| Formula | Case | Functional | Remark | Ionization energy averaged over both surfaces [eV] | E_vac − E_CBM averaged over both faces [eV] |
|---|---|---|---|---|---|
| M-phase (P21/c) Hf0.5Zr0.5O2 (-111) film with 8 layers of metal ions and vacuum on both sides | interleaved Hf and Zr planes, each face modified by 4 replacement(s) of one O with 2 F per 44 Å² cell | one-shot HSE06 on r²SCAN+rVV10 orbitals and geometries | not checked against measurements; the k-mesh can miss a band edge | 10.34 | 4.85 |